| formula | symmetry | system | method | theoretical band-gap energy [eV] | measured |
|---|---|---|---|---|---|
| C6H10Cl4N4Pt | P-1, No. 2 | P = 1.5 GPa | HSE06+D3 | 3.9 | - |
| Cu6Ge | R-3m, No. 166 | keeping the Cu6Sn lattice | AM05 | 0.0 | - |
| Mg2Al2Te5 | P-3m1, No. 164 | - | HSE12s | 1.4 | - |
| Kr | P63/mmc, No. 194 | - | SCAN0 | 9.8 | Kr (solid, Fm-3m): band gap 11.6 eV (single crystal) |